[harmonic transition-state theory on rev-vdW-DF2] reaction Ru(PhEt)(chd)* → Ru(cyclo[CH2CHCHCHCHCH])(PhEt)* + H* on Ru(0001) precovered with 5.0 H per nm², 1.59 nm² cell, PhEt: ethylbenzene, chd: 1,3-cyclohexadiene (remark: this method missed its lab check on clean surfaces' barriers; the search may have missed a lower arrangement of the layer; any barrier to entering the layer is left out; may be too fast, as any rise to the separated fragments isn't counted): log10(reaction probability per collision from the gas) at 300 °C, site blocking by the layer ignored = 0.0
[harmonic transition-state theory on RPBE//rev-vdW-DF2] HCOOH* dissociation to COOH* + H* on O/Mo(110) with 6.2 O atoms/nm², slab cell with a surface area of 1.12 nm² (remark: the barrier may be too high, as the path starts above the reactants' lowest state; the layer rearranges into a higher form than its reference, and a lower one may exist; any barrier to entering the layer is left out): log10(reaction probability per collision from the gas) at 300 °C, site blocking by the layer ignored = -5.4
[harmonic transition-state theory on RPBE//rev-vdW-DF2] RhCl(PF3)2(a) → RhCl(PF3)(a) + PF3(a) on chlorine-precovered rhodium (111) at 2.5 Cl nm⁻², slab cell with a surface area of 1.57 nm² (remark: no saddle, as the path falls straight to the products; may be too fast, as any rise to the separated fragments isn't counted): log10(reaction probability per collision from the gas) at 300 °C, site blocking by the layer ignored = 0.0